r2SCAN meta-GGA gives Hg1 S1 [#194] (remark: doubtful: it includes the strain energy of another functional's geometry) a structural energy difference relative to the P3221 form of 234.0 meV/atom.